Simulation summary

| Crystal | Space group | Theory | B<sub>0</sub> [GPa] | experiment |
|---|---|---|---|---|
| hcp yttrium | P6<sub>3</sub>/mmc, No. 194 | PBEsol, Reuss's bound at 300 K, on the crystal relaxed again in that | 42 | bulk modulus 41 GPa (293 K, adiabatic) |